Simulation summary

We ran BEEF-vdW on rescaled rev-vdW-DF2 geometries on substitutional Ni at a site 3.7 Å below the Rh(100) surface (remark: the same calculation in rev-vdW-DF2 missed its lab check on pure metals) and found that its substitution energy (Ni taken from ferromagnetic solid Ni, Rh returned to solid Rh) is 0.23 eV.

We ran BEEF-vdW on rescaled rev-vdW-DF2 geometries on one Mo atom filling a single Si vacancy in the uppermost plane of the Co/Si-terminated CoSi<sub>2</sub> (110) facet (Mo shifts off the site during geometry optimization) (remark: the same calculation in rev-vdW-DF2 missed its lab check on pure metals) and found that its substitution energy (Mo taken from solid Mo, Si returned to solid Si) is 1.11 eV and its segregation energy (from the like site 3.8 Å deep, negative if this site is favored) is 0.33 eV.